First-principles data

compound & space group & case & theory & unit-cell parameter a [Å] & unit-cell edge length b [Å] & c-axis lattice parameter [Å] & density [g/cc] & mean NN distance [Å] & minimum distance from Ba to its nearest neighbors [Å] \\
\hline
BaSrCaFeO5 & Imm2 & at 4 GPa & DFT-PBEsol & 3.735 & 5.712 & 11.05 & 5.645 & 2.092 & 2.762 \\